Compound	Space group	Case	Theory	Density of states N(E) averaged over approximately EF ± 0.4 eV [states/eV per atom]
Mg5Pb	P-62m	In substituting for Mg (next to 10 Mg and 2 Pb), 1 in 30	optB88-vdW	0.408
Ag2NiSn	P4/nmm, no. 129	cadmium substitutional on silver (CdAg) (13-fold site), 25% Cd	r²SCAN	0.381